Calculated properties

bare W(110) surface, HfCl4 adsorbed on a full inhibitor layer of methanesulfonic acid (bound by MeSO3H → CH3SO3* + ½ H2; 6.1 per nm²), less one molecule per cell,, simulation cell cross-section 1.48 nm²
functional: r²SCAN+rVV10
remark: not checked against measurements
molecular adsorption energy, E(surface + molecule) − E(surface) − E(molecule): -1.28 eV

bare Ru(0001) surface, bis(ethylcyclopentadienyl)ruthenium adsorbed on a full inhibitor layer of butanoic acid (bound by nPrCOOH → C4H7O2* + ½ H2; 6.3 per nm²), less one molecule per cell,, simulation cell cross-section 1.57 nm²
functional: r²SCAN+rVV10
remark: not checked against measurements
molecular adsorption energy, E(surface + molecule) − E(surface) − E(molecule): -0.52 eV